Computed values

Q: What does r2SCAN+D3(BJ) give for ordered TiS0.2SeTe0.8 (space group P3m1, #156)?
A: The D_calc is 5.513 g/cm^3, the mean nearest-neighbour (NN) spacing is 2.601 Å, the lattice constant a is 3.609 Å, the length of lattice vector c is 31.43 Å and the mean distance between the titanium site and the 6 closest atoms is 2.623 Å.

Task: estimate the MACE-MPA-0 (machine-learned potential) result for Cu6SnTeS8 (space group F-43m).
Answer: volume 20 Å3/atom

Task: estimate the PET-MAD-S 1.6 (machine-learned potential) result for ordered Sc0.6In0.4N (space group Immm, #71) (under biaxial strain of +1.5% in the (100) plane).
Answer: volume 12 Å3/atom

Q: What does PBEsol give for ordered Ta0.25Nb0.75N (space group P21/m, #11) (at p = 3 GPa)?
A: The near-Fermi-level density of states (DOS, window half-width ≈ 0.4 eV) is 0.389 states/eV per atom.

Task: estimate the HSE06 result for NaSbTe2 (space group C2/c, #15).
Answer: E_f -0.5 eV/atom

Q: What does DSH give for BaMg2Si2O7 (space group C2/c) (+1.5% biaxial strain in the (001) plane)?
A: The theoretical VBM–CBM gap is 8.6 eV.

Q: What does r²SCAN give for AuIn2SnBi (space group P3m1, #156) (under biaxial strain of +1.5% in the (0001) plane)?
A: The (0001) out-of-plane strain is -1.747 %.

Q: What does r2SCAN+rVV10 give for AgCuSe6 (space group C2/m, #12) (under biaxial strain of -2% in the (100) plane)?
A: The volume is 24 Å3/atom.

Task: estimate the r²SCAN result for PtAg (space group R-3m, #166) (at p = 2.5 GPa).
Answer: (V − V_0)/V_0 -1.355 %

Task: estimate the PET-OMat-S (machine-learned potential) result for ScNbRu (space group Pmmm, #47).
Answer: E_f -0.3 eV/atom

Task: estimate the SCAN result for In2Al2NAs3 (space group Amm2, #38) (+6.75% shear deformation between [100] and [001]) (remark: doubtful: the average over energy may be far from the value at the Fermi level itself, and can even change the other way).
Answer: near-Fermi-level density of states (DOS, window half-width ≈ 0.2 eV) 0.114 states/eV per atom

Q: What does r²SCAN give for Zr4Ni4LiAg (space group P4/mnc, #128)?
A: The E_f is -0.3 eV/atom.